First-principles data

[LDA] tetragonal Ru₂LuSi₂ (space group I4/mmm, #139): near-Fermi-level density of states (DOS, window half-width ≈ 0.4 eV) = 0.488 states/eV per atom
[LDA] MnFeCoSi (space group F-43m), neutral Mn vacancy, 32-atom cell (remark: doubtful): near-Fermi-level density of states (DOS, window half-width ≈ 0.4 eV) = 0.938 states/eV per atom
[AM05] orthorhombic Al₄MoTi (space group Amm2, #38), -1% biaxial strain in the (010) plane, indexed on the ordered cell: near-Fermi-level density of states (DOS, window half-width ≈ 0.4 eV) = 0.618 states/eV per atom
[GFN1-xTB (tight binding)] orthorhombic GeSi₄C (space group Imm2, #44): near-Fermi-level density of states (DOS, window half-width ≈ 0.4 eV) = 0.100 states/eV per atom
[PBEsol] Hf2Zr2TaNbN6 (space group Amm2): near-Fermi-level density of states (DOS, window half-width ≈ 0.4 eV) = 0.344 states/eV per atom, ΔH_mix relative to HfZrNbN₃ (I4mm) and HfZrTaN₃ (I4mm) = -1.327 meV per atom
[r²SCAN] Si5GeC2Sn2 (space group Imm2) (remark: doubtful): near-Fermi-level density of states (DOS, window half-width ≈ 0.4 eV) = 0.203 states/eV per atom
[PBEsol] monoclinic FeLiSrO₃ (space group P2/m, #10): near-Fermi-level density of states (DOS, window half-width ≈ 0.4 eV) = 0.218 states/eV per atom, spin polarisation near the Fermi level = -97.01 %, max. atomic spin moment ms = 2.557 μ_B
[PBE] tetragonal PbSn₂Sr (space group P4/mmm, #123) (remark: doubtful): near-Fermi-level density of states (DOS, window half-width ≈ 0.4 eV) = 0.490 states/eV per atom
[revPBE] trigonal TiScN₂ (space group P3m1, #156): near-Fermi-level density of states (DOS, window half-width ≈ 0.4 eV) = 0.274 states/eV per atom
[r²SCAN] trigonal GaBPAs (space group P3m1, #156): near-Fermi-level density of states (DOS, window half-width ≈ 0.4 eV) = 0.062 states/eV per atom
[PBE+D3(BJ)] hexagonal LiC₆ (space group P6/mmm, #191): near-Fermi-level density of states (DOS, window half-width ≈ 0.4 eV) = 0.152 states/eV per atom
[optB86b-vdW] trigonal Ge₂PbC₃ (space group P3m1, #156): near-Fermi-level density of states (DOS, window half-width ≈ 0.4 eV) = 0.209 states/eV per atom
[LDA] orthorhombic MoW₂Ge₂Si₄ (space group Fmm2, #42), neutral point defect Ge_Si (next to 4 Ge, 1 Mo, 1 Si and 4 W), 27 atoms per supercell: near-Fermi-level density of states (DOS, window half-width ≈ 0.4 eV) = 0.174 states/eV per atom
[PBEsol] tetragonal Al₄Ba (space group I4/mmm, #139), (001) biaxial strain, ε∥ = +1.5%: near-Fermi-level density of states (DOS, window half-width ≈ 0.4 eV) = 0.289 states/eV per atom
[PBEsol] monoclinic NiPt₂TiSi₄ (space group Pm, #6), point defect Al_Si (site 3 of 4), x_Al = 25%: near-Fermi-level density of states (DOS, window half-width ≈ 0.4 eV) = 0.478 states/eV per atom
[PBE] CaF2-type NiSi₂: near-Fermi-level density of states (DOS, window half-width ≈ 0.4 eV) = 0.295 states/eV per atom
[LDA] orthorhombic NbTiSi₄ (space group F222, #22): near-Fermi-level density of states (DOS, window half-width ≈ 0.4 eV) = 0.278 states/eV per atom
[PBE] cubic Ta₃ZrC₄ (space group Pm3̄m, #221) (remark: doubtful): near-Fermi-level density of states (DOS, window half-width ≈ 0.4 eV) = 0.318 states/eV per atom
[AM05] MgYAg (space group P31m): near-Fermi-level density of states (DOS, window half-width ≈ 0.4 eV) = 0.862 states/eV per atom
[PBEsol] orthorhombic Ni₃PtSi₄ (space group Pmc2₁, #26), point defect Sn_Si (site 2 of 4), x_Sn = 12.5%: near-Fermi-level density of states (DOS, window half-width ≈ 0.4 eV) = 0.292 states/eV per atom
[r²SCAN] rhombohedral TaHfCN (space group R3m, #160): near-Fermi-level density of states (DOS, window half-width ≈ 0.4 eV) = 0.275 states/eV per atom
[PBEsol] rhombohedral Sn₆CuAu₄Ag (space group R3, #146): near-Fermi-level density of states (DOS, window half-width ≈ 0.4 eV) = 0.359 states/eV per atom
[PBEsol] Rh: near-Fermi-level density of states (DOS, window half-width ≈ 0.4 eV) = 1.452 states/eV per atom
[PBE] cubic Ir₂P (space group Fm3̄m, #225), neutral point defect v_Ir, 24 atoms per supercell: near-Fermi-level density of states (DOS, window half-width ≈ 0.4 eV) = 0.425 states/eV per atom
[PBE+D3(BJ)] monoclinic RhTe₂ (space group C2/m, #12): near-Fermi-level density of states (DOS, window half-width ≈ 0.4 eV) = 0.507 states/eV per atom, free-carrier plasma energy averaged over all directions = 5.627 eV, mean ρ0 × λ over crystal directions = 12.05 10⁻¹⁶ Ω m²
[PBEsol] tetragonal Ni₃Co₃Fe₂ (space group P4mm, #99): near-Fermi-level density of states (DOS, window half-width ≈ 0.4 eV) = 0.931 states/eV per atom, spin polarisation near the Fermi level = -42.27 %, max. atomic spin moment ms = 2.668 μ_B
[PBEsol] monoclinic Al₆CuIrMo (space group Cm, #8): near-Fermi-level density of states (DOS, window half-width ≈ 0.4 eV) = 0.441 states/eV per atom
[LDA] C15 Co₂Ti (space group Fd3̄m, #227), point defect Ni_Co, 1/16 substitution: near-Fermi-level density of states (DOS, window half-width ≈ 0.4 eV) = 1.392 states/eV per atom
[r²SCAN] Nb3SnS8 (space group Imm2), neutral S vacancy (site 3 of 4), 24-atom cell: near-Fermi-level density of states (DOS, window half-width ≈ 0.4 eV) = 0.389 states/eV per atom
[PBE] ZrTi2N3 (space group P-3m1): near-Fermi-level density of states (DOS, window half-width ≈ 0.4 eV) = 0.376 states/eV per atom
[r²SCAN] NbPt2Si3 (space group Pmc21), Hf substituting for Nb, 1 in 4: near-Fermi-level density of states (DOS, window half-width ≈ 0.4 eV) = 0.312 states/eV per atom
[PBE] tetragonal WGeSi (space group P4/mmm, #123), point defect Sn_Ge, 1/8 substitution: near-Fermi-level density of states (DOS, window half-width ≈ 0.4 eV) = 0.210 states/eV per atom